First-principles data

Ag$_{2}$CuSiS$_{4}$ (space group I-4) by r2SCAN meta-GGA => length of lattice vector a 5.588 Å, lattice parameter c 10.31 Å, D$_{calc}$ 4.494 g/cm³, mean NN distance 2.253 Å
Ti$_{2}$WC$_{2}$Si (space group P3m1) by r2SCAN meta-GGA => D$_{calc}$ 7.685 g/cm³, mean NN distance 2.203 Å, length of lattice vector a 3.060 Å, lattice parameter c 17.68 Å, avg. 1NN shell distance (W site) 2.177 Å